Relaxed structures from a DFT study of Ge on B's site at the As core of the 90° Shockley partial in BAs (F-43m)

They can include metastable forms and reference structures, such as a clean host or a free molecule. Learned potentials proposed many of the starting structures, and made any amorphous part.

The defect in the dipole's cell (As288B287Ge, charge -1), relaxed in r2SCAN:
576
Lattice="16.5858 -16.6472 0.0114 18.557 16.6472 -0.0169 0 0 13.5337" pbc="T T T"
As 17.346 -14.209 0.026
B 19.253 -13.497 0.027
As 13.298 -11.44 0.013
As 19.16 -11.427 0.019
B 15.249 -10.736 0.021
B 21.073 -10.707 0.013
As 15.209 -8.654 0.015
As 21.038 -8.657 0.01
B 17.165 -7.965 0.015
As 17.178 -5.89 0.015
As 22.971 -5.938 0.004
B 24.909 -5.305 0.02
B 7.256 -5.168 0.01
B 13.265 -5.173 0.01
B 19.138 -5.204 0.012
As 24.929 -3.281 0.021
As 30.625 -3.188 0.018
As 7.192 -3.076 0.005
As 13.34 -3.086 0.011
As 19.213 -3.131 0.014
B 26.837 -2.599 0.035
B 3.22 -2.431 0.026
B 15.353 -2.414 0.013
B 21.175 -2.449 0.007
As 21.343 -0.373 -0.002
As 32.348 -0.392 0.003
As 15.566 -0.339 0.026
B 30.396 0.239 -0.003
B 17.547 0.35 0.01
B 1.006 0.35 0.039
As 17.781 2.423 0.012
As 6.499 2.489 0.009
As 12.063 2.556 0.025
B 19.769 3.116 0.009
B 32.001 3.131 -0.006
B 13.998 3.181 0.011
As 25.827 5.119 0
As 14.074 5.231 0.008
As 19.881 5.191 0.008
B 16.017 5.907 0.006
B 21.865 5.874 0.008
As 10.252 7.982 -0.009
As 16.05 7.968 0.006
As 21.902 7.959 0.007
B 12.19 8.65 0.008
B 17.993 8.661 0.004
B 23.872 8.653 0.007
As 12.177 10.692 0.018
As 17.976 10.731 0.003
As 23.859 10.75 0.003
B 14.096 11.401 0.002
B 19.915 11.431 0.003
As 19.843 13.507 0.004
B 15.943 14.174 0
As 3.003 -0.34 0.069
B 6.749 0.394 0.08
B 11.603 0.572 0.3
B 9.953 0.567 0.995
As 9.33 2.543 1.528
As 10.304 -3.005 1.592
B 7.367 5.97 1.644
As 14.436 -14.228 1.715
B 16.353 -13.503 1.718
As 16.247 -11.43 1.711
As 22.046 -11.396 1.695
B 12.287 -10.754 1.71
B 18.18 -10.732 1.709
As 18.14 -8.661 1.706
As 12.251 -8.649 1.701
As 23.935 -8.648 1.679
B 8.285 -7.959 1.708
B 14.224 -7.957 1.709
B 20.078 -7.966 1.703
B 25.879 -8.001 1.696
As 25.876 -5.975 1.701
As 14.233 -5.867 1.709
As 20.088 -5.904 1.704
As 8.288 -5.834 1.698
B 27.796 -5.276 1.724
B 16.214 -5.191 1.709
B 22.033 -5.23 1.697
B 10.28 -5.123 1.651
As 22.088 -3.167 1.7
As 27.789 -3.228 1.735
As 4.248 -3.104 1.72
As 16.29 -3.112 1.714
B 24.032 -2.52 1.703
B 29.685 -2.487 1.711
B 6.203 -2.364 1.732
B 12.386 -2.353 1.686
B 18.274 -2.427 1.708
As 18.447 -0.351 1.713
As 24.121 -0.438 1.692
As 29.401 -0.427 1.7
B 20.426 0.337 1.697
B 33.255 0.333 1.697
B 14.69 0.366 1.73
As 26.455 2.21 1.73
As 14.894 2.442 1.705
As 20.713 2.407 1.702
As 3.652 2.454 1.711
Ge 28.8 2.877 1.704
B 16.855 3.127 1.705
B 22.748 3.076 1.699
B 5.526 3.195 1.691
B 11.179 3.309 1.686
As 16.96 5.199 1.699
As 22.843 5.164 1.7
As 11.205 5.313 1.692
As 28.822 5.292 1.697
B 24.847 5.828 1.707
B 13.142 5.942 1.696
B 18.922 5.892 1.699
As 13.158 7.979 1.698
As 18.963 7.967 1.697
As 24.873 7.951 1.698
B 15.089 8.664 1.696
B 20.922 8.662 1.697
As 15.07 10.72 1.694
As 20.91 10.745 1.696
B 16.996 11.419 1.694
B 22.864 11.455 1.696
As 16.926 13.484 1.691
B 18.837 14.196 1.694
As 18.636 16.288 1.7
As 12.726 -0.282 1.77
B 26.102 0.196 1.797
B 3.976 0.375 1.773
As 6.042 -0.265 1.871
As 9.847 -0.236 3.03
B 9.405 -2.297 3.293
B 8.354 3.28 3.251
As 8.335 5.302 3.314
As 17.351 -14.207 3.411
B 19.256 -13.491 3.411
As 13.302 -11.441 3.406
As 19.161 -11.425 3.401
B 15.252 -10.737 3.402
B 21.078 -10.719 3.394
As 9.27 -8.658 3.412
As 15.212 -8.656 3.4
As 21.042 -8.664 3.392
B 17.167 -7.966 3.398
B 22.972 -7.98 3.377
B 11.252 -7.948 3.392
As 17.181 -5.892 3.398
As 22.972 -5.941 3.386
As 11.258 -5.829 3.373
B 24.913 -5.315 3.385
B 13.253 -5.157 3.402
B 19.139 -5.204 3.396
B 7.307 -5.108 3.4
As 24.923 -3.296 3.387
As 30.64 -3.191 3.392
As 13.307 -3.062 3.412
As 19.214 -3.133 3.397
As 7.299 -2.972 3.395
B 21.174 -2.452 3.394
B 3.204 -2.435 3.404
B 15.335 -2.407 3.411
As 21.32 -0.376 3.392
As 32.374 -0.39 3.398
As 2.984 -0.342 3.42
B 30.418 0.246 3.372
B 23.27 0.283 3.382
B 1.011 0.352 3.4
B 11.789 0.397 3.446
B 17.539 0.352 3.425
As 23.659 2.349 3.432
As 17.783 2.425 3.401
As 12.026 2.484 3.374
As 6.476 2.558 3.397
B 13.974 3.145 3.393
B 19.773 3.117 3.396
B 32.008 3.131 3.404
As 25.83 5.119 3.42
As 14.062 5.211 3.387
As 19.885 5.195 3.392
B 16.01 5.894 3.39
B 21.871 5.88 3.391
B 27.823 5.872 3.42
B 10.254 5.973 3.377
As 10.254 7.996 3.385
As 16.046 7.959 3.386
As 21.91 7.971 3.388
B 12.194 8.654 3.388
B 17.989 8.655 3.388
B 23.887 8.672 3.388
As 12.185 10.692 3.393
As 17.974 10.726 3.386
As 23.886 10.784 3.384
B 14.104 11.399 3.389
B 19.91 11.426 3.387
As 19.835 13.501 3.385
B 15.956 14.174 3.387
B 26.827 -2.598 3.459
As 15.539 -0.332 3.451
B 25.749 2.988 3.481
As 30.137 2.296 3.562
As 26.563 -0.601 3.684
B 6.931 0.563 3.697
B 8.574 0.559 4.405
As 24.257 -0.559 4.942
As 9.192 2.524 4.929
As 10.292 -3.004 5.044
B 7.375 5.958 5.031
As 14.453 -14.223 5.117
B 16.367 -13.502 5.111
As 16.249 -11.43 5.098
As 22.044 -11.387 5.093
B 12.291 -10.747 5.093
B 18.182 -10.731 5.094
As 12.257 -8.652 5.083
As 18.14 -8.661 5.091
As 23.939 -8.65 5.065
B 8.282 -7.954 5.1
B 14.225 -7.958 5.089
B 20.079 -7.968 5.085
B 25.875 -7.983 5.084
As 25.874 -5.953 5.089
As 14.239 -5.871 5.088
As 20.089 -5.908 5.086
As 8.287 -5.837 5.091
B 27.81 -5.304 5.102
B 16.219 -5.193 5.09
B 22.033 -5.238 5.079
B 10.274 -5.123 5.07
As 27.801 -3.276 5.119
As 22.085 -3.187 5.081
As 4.228 -3.122 5.088
As 16.301 -3.116 5.093
B 24.027 -2.571 5.071
B 29.673 -2.521 5.084
B 6.161 -2.368 5.086
B 18.286 -2.427 5.091
B 12.336 -2.346 5.125
As 18.479 -0.352 5.104
As 29.536 -0.434 5.057
B 20.453 0.342 5.092
B 33.294 0.338 5.083
B 3.855 0.371 5.127
As 26.997 2.324 5.129
As 14.879 2.442 5.095
As 20.709 2.414 5.095
As 3.649 2.46 5.093
B 16.851 3.124 5.09
B 22.721 3.094 5.1
B 28.976 3.078 5.136
B 5.53 3.216 5.094
B 11.129 3.18 5.061
As 11.177 5.239 5.063
As 16.958 5.198 5.084
As 22.838 5.177 5.087
As 28.89 5.171 5.086
B 13.12 5.906 5.076
B 18.923 5.888 5.084
B 24.84 5.853 5.094
As 13.147 7.956 5.076
As 18.962 7.963 5.081
As 24.868 7.963 5.083
B 15.085 8.644 5.076
B 20.921 8.656 5.081
As 15.074 10.699 5.072
As 20.906 10.737 5.078
B 16.997 11.414 5.079
B 22.857 11.442 5.076
As 16.935 13.483 5.076
B 18.849 14.197 5.081
As 18.675 16.291 5.09
As 5.806 -0.286 5.176
As 12.493 -0.257 5.247
B 27.568 0.284 5.218
B 14.57 0.373 5.154
As 8.68 -0.265 6.408
B 9.136 -2.327 6.668
As 21.425 -0.378 6.744
B 23.466 0.295 6.72
B 30.423 0.285 6.742
As 23.745 2.363 6.748
B 8.352 3.26 6.662
As 8.326 5.286 6.718
As 17.358 -14.206 6.803
B 19.262 -13.493 6.798
As 13.297 -11.445 6.788
As 19.165 -11.421 6.787
B 15.249 -10.737 6.789
B 21.079 -10.7 6.781
As 9.282 -8.678 6.784
As 15.209 -8.655 6.784
As 21.047 -8.646 6.778
B 11.257 -7.963 6.771
B 17.167 -7.964 6.783
B 22.982 -7.96 6.761
As 11.272 -5.854 6.754
As 17.182 -5.888 6.783
As 22.991 -5.912 6.771
B 24.936 -5.257 6.782
B 7.255 -5.166 6.781
B 13.264 -5.174 6.779
B 19.145 -5.2 6.78
As 24.97 -3.207 6.79
As 30.649 -3.227 6.761
As 7.191 -3.075 6.774
As 13.341 -3.087 6.78
As 19.226 -3.127 6.782
B 26.916 -2.589 6.831
B 3.222 -2.431 6.797
B 15.354 -2.414 6.783
B 21.198 -2.448 6.774
As 32.375 -0.379 6.764
As 3.012 -0.339 6.845
As 15.57 -0.339 6.799
B 1.023 0.353 6.819
B 6.749 0.394 6.848
B 17.556 0.351 6.787
As 17.784 2.424 6.784
As 30.008 2.364 6.811
As 6.5 2.489 6.775
As 12.062 2.556 6.792
B 25.827 3.009 6.774
B 19.772 3.115 6.785
B 31.955 3.123 6.785
B 13.996 3.182 6.777
As 25.849 5.127 6.767
As 14.073 5.232 6.774
As 19.884 5.191 6.779
B 27.842 5.843 6.769
B 16.016 5.908 6.774
B 21.868 5.873 6.78
B 10.251 5.951 6.751
As 10.253 7.981 6.757
As 16.05 7.967 6.772
As 21.902 7.959 6.776
B 12.194 8.636 6.77
B 17.992 8.661 6.772
B 23.872 8.653 6.776
As 12.187 10.67 6.777
As 17.977 10.73 6.771
As 23.859 10.751 6.771
B 14.108 11.372 6.76
B 19.916 11.431 6.772
As 19.845 13.506 6.775
B 15.951 14.175 6.762
As 27.222 -0.588 7.06
B 11.602 0.572 7.067
B 9.951 0.567 7.762
As 29.483 -0.56 8.337
As 9.329 2.543 8.295
As 23.935 -8.646 8.446
B 10.281 -5.123 8.418
As 10.304 -3.005 8.359
B 7.368 5.971 8.411
As 14.427 -14.22 8.484
B 16.352 -13.501 8.486
As 16.248 -11.429 8.479
As 22.048 -11.395 8.462
B 12.262 -10.784 8.475
B 18.182 -10.729 8.477
As 12.24 -8.672 8.468
As 18.144 -8.657 8.473
B 8.29 -7.963 8.475
B 14.215 -7.968 8.476
B 20.084 -7.959 8.47
B 25.876 -7.999 8.46
As 25.874 -5.97 8.469
As 14.232 -5.873 8.476
As 20.1 -5.894 8.47
As 8.29 -5.837 8.464
B 27.81 -5.332 8.491
B 16.214 -5.193 8.476
B 22.049 -5.213 8.465
As 27.812 -3.315 8.52
As 4.248 -3.104 8.489
As 16.296 -3.112 8.48
As 22.12 -3.145 8.469
B 29.707 -2.585 8.457
B 24.075 -2.486 8.479
B 6.203 -2.363 8.5
B 12.385 -2.352 8.453
B 18.286 -2.426 8.474
As 18.488 -0.354 8.474
As 24.255 -0.403 8.467
As 12.726 -0.281 8.537
B 20.5 0.336 8.461
B 33.248 0.34 8.467
B 3.983 0.375 8.545
B 14.688 0.367 8.496
As 26.744 2.31 8.505
As 14.892 2.444 8.472
As 20.742 2.406 8.466
As 3.659 2.455 8.48
B 28.875 2.977 8.466
B 16.852 3.129 8.472
B 22.782 3.067 8.468
B 5.531 3.197 8.459
B 11.178 3.309 8.453
As 28.834 5.116 8.46
As 16.959 5.201 8.467
As 22.857 5.16 8.465
As 11.205 5.312 8.459
B 24.859 5.83 8.473
B 13.141 5.939 8.463
B 18.922 5.893 8.467
As 13.159 7.974 8.466
As 18.962 7.967 8.465
As 24.877 7.951 8.465
B 15.089 8.659 8.464
B 20.921 8.662 8.464
As 15.073 10.712 8.464
As 20.91 10.745 8.465
B 16.995 11.418 8.462
B 22.864 11.455 8.464
As 16.922 13.485 8.46
B 18.835 14.197 8.463
As 18.633 16.289 8.474
As 6.045 -0.264 8.641
B 26.231 0.281 8.583
As 9.846 -0.236 9.797
B 8.355 3.28 10.018
B 22.973 -7.975 10.144
As 11.258 -5.833 10.137
B 9.405 -2.297 10.059
As 32.294 -0.384 10.128
B 30.262 0.289 10.116
As 29.976 2.369 10.12
As 12.025 2.484 10.141
B 31.939 3.113 10.145
As 8.334 5.301 10.081
B 10.253 5.971 10.142
As 17.355 -14.206 10.173
B 19.259 -13.49 10.175
As 13.29 -11.453 10.164
As 19.162 -11.424 10.168
B 15.244 -10.743 10.167
B 21.079 -10.717 10.161
As 9.28 -8.681 10.163
As 15.208 -8.661 10.165
As 21.043 -8.661 10.159
B 11.251 -7.952 10.153
B 17.166 -7.967 10.164
As 17.183 -5.891 10.163
As 22.976 -5.933 10.155
B 24.915 -5.298 10.155
B 13.253 -5.159 10.167
B 19.145 -5.2 10.162
B 7.308 -5.107 10.164
As 24.944 -3.271 10.166
As 30.636 -3.208 10.176
As 13.308 -3.063 10.176
As 19.228 -3.127 10.162
As 7.299 -2.972 10.161
B 26.86 -2.603 10.2
B 3.201 -2.435 10.172
B 15.337 -2.407 10.174
B 21.194 -2.443 10.162
As 21.391 -0.37 10.172
As 2.982 -0.342 10.188
As 15.545 -0.333 10.209
B 23.375 0.287 10.187
B 1.007 0.353 10.168
B 11.788 0.397 10.211
B 17.551 0.352 10.179
As 17.786 2.425 10.16
As 23.72 2.352 10.189
As 6.478 2.558 10.165
B 25.815 3.007 10.214
B 13.972 3.146 10.16
B 19.776 3.115 10.152
As 25.843 5.123 10.185
As 14.061 5.212 10.156
As 19.887 5.193 10.154
B 27.839 5.838 10.157
B 16.009 5.895 10.158
B 21.874 5.877 10.152
As 10.252 7.994 10.151
As 16.044 7.96 10.157
As 21.911 7.969 10.152
B 12.195 8.64 10.16
B 17.987 8.656 10.156
B 23.887 8.671 10.152
As 12.186 10.67 10.172
As 17.971 10.727 10.154
As 23.887 10.783 10.15
B 14.101 11.386 10.16
B 19.908 11.426 10.154
As 19.832 13.501 10.153
B 15.939 14.178 10.15
As 26.642 -0.59 10.357
B 6.933 0.563 10.465
B 8.575 0.559 11.173
As 9.193 2.524 11.696
As 14.437 -14.224 11.846
As 12.255 -8.653 11.845
As 23.936 -8.653 11.831
B 8.281 -7.956 11.847
B 25.873 -7.988 11.849
As 8.287 -5.838 11.849
B 22.03 -5.235 11.848
B 10.274 -5.124 11.833
As 10.292 -3.004 11.809
As 29.462 -0.438 11.849
B 20.447 0.342 11.844
B 33.236 0.335 11.838
As 20.706 2.413 11.846
B 22.716 3.093 11.839
B 28.962 3.081 11.811
B 11.13 3.18 11.828
As 11.177 5.24 11.83
As 16.958 5.198 11.849
As 22.836 5.175 11.848
As 28.885 5.172 11.843
B 13.12 5.906 11.847
B 18.923 5.887 11.847
B 7.374 5.955 11.797
As 18.962 7.963 11.846
As 24.868 7.962 11.847
B 15.082 8.649 11.848
B 20.921 8.655 11.845
As 20.906 10.737 11.843
B 16.992 11.418 11.844
B 22.857 11.442 11.842
As 16.924 13.488 11.844
B 18.84 14.197 11.845
As 18.643 16.289 11.84
B 16.357 -13.507 11.858
As 16.244 -11.433 11.86
As 22.043 -11.389 11.86
B 12.287 -10.749 11.853
B 18.178 -10.734 11.86
As 18.138 -8.663 11.856
B 14.224 -7.959 11.854
B 20.077 -7.97 11.851
As 25.867 -5.961 11.856
As 14.239 -5.872 11.852
As 20.088 -5.908 11.853
B 27.802 -5.305 11.87
B 16.218 -5.193 11.854
As 27.782 -3.277 11.884
As 22.089 -3.181 11.853
As 4.228 -3.123 11.854
As 16.301 -3.117 11.855
B 24.031 -2.567 11.859
B 29.649 -2.515 11.856
B 6.161 -2.369 11.851
B 18.286 -2.427 11.852
B 12.337 -2.346 11.889
As 24.291 -0.546 11.874
As 18.477 -0.352 11.857
As 5.806 -0.286 11.942
B 27.531 0.292 11.929
B 3.856 0.37 11.892
B 14.572 0.373 11.915
As 26.985 2.327 11.878
As 14.879 2.442 11.86
As 3.648 2.459 11.859
B 16.851 3.123 11.851
B 5.53 3.214 11.861
B 24.838 5.852 11.852
As 13.145 7.957 11.851
As 15.067 10.707 11.85
As 12.494 -0.257 12.011
As 8.68 -0.265 13.175
B 9.137 -2.328 13.434
As 30.129 2.294 13.373
B 8.351 3.26 13.429
As 9.271 -8.658 13.536
B 11.257 -7.959 13.533
B 22.969 -7.977 13.527
As 11.271 -5.852 13.518
As 26.6 -0.592 13.512
B 23.316 0.28 13.503
As 23.663 2.347 13.504
B 25.741 2.987 13.5
As 8.326 5.286 13.484
B 27.819 5.874 13.51
B 10.252 5.952 13.518
